Calculated properties

We ran SevenNet-l3i5 (machine-learned potential) on L12 TiPd₃(1 1 1) (6.7 Å slab) and found that its surface formation energy is 1.24 J m⁻².
We ran SevenNet-0 (machine-learned potential) on the neutral Sc vacancy (V_Sc) in ScAlN₂ (R-3m) (28-atom supercell, referenced to the pure elements) and found that its defect formation energy is 7.91 eV.
We ran DFT-LDA on the (11-20) surface of Pb4CdSTe4 (R3m) (8.8 Å film) (remark: doubtful: it includes the strain energy of another functional's geometry) and found that its surface formation energy is 0.37 J m⁻².
We ran PET-OMAD-S (machine-learned potential) on Si3C2Ge (Imm2) and found that its Hill-averaged shear modulus G_H is 106.8 GPa, its Hill-averaged Young's modulus is 259.7 GPa, its ν (Hill average) is 0.216, its empirical-model Hv is 16.13 GPa, its polycrystalline P-wave velocity is 8.770 km s⁻¹ and its transverse sound velocity v_t of the polycrystalline aggregate is 5.281 km s⁻¹.